Calculated properties

monoclinic ordered Hf₀.₅Ti₀.₅Si₄C₅ [Cm]
functional: PBEsol0
remark: doubtful: it includes the strain energy of another functional's geometry
ΔH_mix relative to TiSi₄C₅ (Imm2) and HfSi₄C₅ (Imm2): 0.272 meV atom⁻¹